Calculated properties

Crystal; Symmetry; Case; Method; Remark; Result
HgGa2Se3Te; P1; neutral Ga vacancy (site 2 of 2), 35-atom cell, from the pure elements; r2SCAN+D3(BJ)-ATM; doubtful: it includes the strain energy of another functional's geometry; defect formation energy 3.12 eV
IrPt8(001) surface; No. 139; 5.8 Å film; r2SCAN+SOC; doubtful: it includes the strain energy of another functional's geometry; surface energy 2.11 J/m2
Fe2Pt(001) surface; No. 141; 11.3 Å film; r2SCAN meta-GGA; -; net moment 2.20 μB/atom
Si4Ge3Sn; Amm2; neutral Si vacancy (next to 4 Si), 32-atom cell, from the pure elements; AM05; doubtful: it includes the strain energy of another functional's geometry; defect formation energy 1.11 eV
In5AlAs4Sb2; No. 1; -; HSE06 hybrid DFT; -; "calculated widest gap near the Fermi level 0.375 eV; calculated gap between filled and empty levels 0.375 eV"
HgZnS2(010) surface; No. 26; 13.8 Å film; DFT (PBEsol); -; calculated band gap 1.00 eV
Ti2RuCoSi2(010) surface; No. 31; 12.2 Å film; r2SCAN meta-GGA; -; surface energy 2.74 J/m2
KHS; R3m; (11-20) surface, 9.8 Å film; MACE-MPA-0 (machine-learned potential); -; surface energy 0.23 J/m2
Ti5GeSi2; No. 69; Sn_Si, 1 in 8; DFT (PBEsol); -; density of states within about 0.4 eV of the Fermi level 0.989 states/eV per atom
KIn2F7; Cmmm; -; r2SCAN meta-GGA; -; energy of formation -2.90 eV/atom
Zr4TaS10; No. 12; 2D form, 1 layer; r2SCAN+D3(BJ); -; work function 5.35 eV
Ba4Bi2S(001) surface; No. 12; 8.4 Å film; r2SCAN meta-GGA; -; surface energy 0.40 J/m2